Simulation summary

Q: What does HISS give for La5Ag4Cu(1 1 0) surface [#123] (10.4 Å film)?
A: The work function is 2.89 eV.

Task: estimate the r2SCAN+D4 result for RbAgHgSe2 [#12].
Answer: hole effective mass (harmonic mean over directions) 0.602 m₀

Task: estimate the DFT (LDA) result for a 2D sheet of ordered Sb2Se2.5S0.5 (remark: doubtful: it includes the strain energy of another functional's geometry).
Answer: mixing energy relative to isostructural Sb2S3 and Sb2Se3 sheets -2.949 meV atom⁻¹

Task: estimate the r2SCAN+SOC result for a neutral N interstitial in SrMg3Ag2 [P6/mmm] (36-atom cell, from the pure elements) (remark: doubtful: it includes the strain energy of another functional's geometry).
Answer: E_f -0.86 eV

Task: estimate the PET-OMat-S (machine-learned potential) result for Zr6IrCu5 [Cmmm] (remark: without LO-TO splitting).
Answer: highest optical phonon frequency at Γ 200 1/cm

Task: estimate the hybrid DFT (HSE06) result for La2PdAs [#63].
Answer: electronic DOS in a window of about ±0.2 eV centered on the Fermi energy 0.556 states/eV per atom

Q: What does WC give for a (11-20) thin film of LaHg2 (about 8 Å thick)?
A: The work function is 3.85 eV.

Q: What does DFT (PBEsol) give for FeCoSi [#189]?
A: The volume per atom is 11.1 A^3/atom.

Task: estimate the TASK result for Pb4Cd2Se5Te(10-10) surface [#164] (3.7 Å film).
Answer: calculated minimum vertical band gap 1.749 eV

Task: estimate the HSEsol result for ordered MoAs0.75P0.25 [#6].
Answer: electronic DOS in a window of about ±0.4 eV centered on the Fermi energy 0.392 states/eV per atom and excess enthalpy over a mechanical mixture of Pnma MoAs and Pnma MoP 9.454 meV atom⁻¹

Q: What does DFT (LDA) give for selenium substituting for boron (SeB) in yttrium hexaboride [#221] (1 in 24) (remark: doubtful: it includes the strain energy of another functional's geometry)?
A: The substitutional energy is 3.74 eV.

Task: estimate the HISS result for orthorhombic lanthanum titanium trioxide(1 0 0) surface (11.2 Å film) (remark: doubtful: it includes the strain energy of another functional's geometry).
Answer: surface energy 1.06 J m-2